Computed values

DFT (r2SCAN) predicts that a Zn atom (bonded to 4 O; 3.20 Å from the defect) at an O vacancy (charge +2; the missing O was bonded to 1 In, 1 Ga and 1 Zn; nearest metals Zn at 1.7 Å, In at 2.1 Å, Ga at 2.9 Å, Zn at 3.2 Å and Zn at 3.5 Å) in amorphous phase of InGaZnO4 (270 K/ps quench) (remark: not checked against measurements; a learned potential made the glass; includes a lasting rearrangement of the glass; without the cell's charged background, about 0.2 eV higher per unit of positive charge; with the core hole its sign may differ) has a Zn 1s binding energy shift in the initial-state approximation, relative to the Zn mean in the pristine film of 0.71 eV and an initial-state Zn 1s core-level binding energy shift relative to the same atom in the defect-free structure of 0.31 eV. DFT (r2SCAN) gives a Zn atom (bonded to 4 O; 3.61 Å from the defect) at interstitial H (charge +1; as a hydroxyl; nearest metals Ga at 2.3 Å, Zn at 2.4 Å, Zn at 2.5 Å, Zn at 2.6 Å and In at 3.1 Å) in amorphous In-Ga-Zn oxide (In:Ga:Zn = 1:1:2) (remark: not checked against measurements; a learned potential made the glass; without the cell's charged background, about 0.2 eV higher per unit of positive charge; with the core hole its sign may differ) a Zn 1s binding energy shift in the initial-state approximation, relative to the Zn mean in the pristine film of -0.52 eV and an initial-state Zn 1s core-level binding energy shift relative to the same atom in the defect-free structure of 0.08 eV. DFT (r2SCAN) gives a Zn atom (bonded to 4 O; 3.91 Å from the defect) at an O vacancy (charge 0; the missing O was bonded to 2 In and 1 Zn; nearest metals In at 2.0 Å, Zn at 2.1 Å, In at 2.6 Å, In at 2.7 Å and Ga at 3.4 Å) in amorphous InGaZnO_x (In/Ga/Zn molar ratio 3/1/1) (remark: not checked against measurements; a learned potential made the glass; it may ionize in a larger cell; with the core hole its sign may differ) a Zn 1s binding energy shift in the initial-state approximation, relative to the Zn mean in the pristine film of 0.25 eV and an initial-state Zn 1s core-level binding energy shift relative to the same atom in the defect-free structure of -0.02 eV. DFT (r2SCAN) predicts that a Zn atom (bonded to 4 O; 2.49 Å from the defect) at an O vacancy holding one H (charge +1; as H on metal; the missing O was bonded to 1 In and 3 Zn; nearest metals Zn at 1.7 Å, In at 2.1 Å, Zn at 2.2 Å, Zn at 2.5 Å and Zn at 3.1 Å) in amorphous In-Zn oxide (In:Zn = 1:3) (remark: not checked against measurements; a learned potential made the glass; without the cell's charged background, about 0.2 eV higher per unit of positive charge; with the core hole its sign may differ) has a Zn 1s binding energy shift in the initial-state approximation, relative to the Zn mean in the pristine film of -0.12 eV and an initial-state Zn 1s core-level binding energy shift relative to the same atom in the defect-free structure of 0.20 eV.